When a free-standing (001) film of 6 cation layers cut from monoclinic (P21/c) ZrO2 (2×1 cell, bare, doped with 2 Nd for Zr and 1 O vacancy per 54 Å² cell, dopants in the outermost cation layer) is calculated with PBEsol on r2SCAN+rVV10 geometries (remark: the same calculation in r2SCAN+rVV10 missed its lab check; includes a lasting rearrangement of the host; the doped film is only metastable with the dopants in the middle; includes a rearrangement of a face with the dopants in the middle), the segregation energy from the film's middle (negative if favorable) is -0.640 eV per Nd.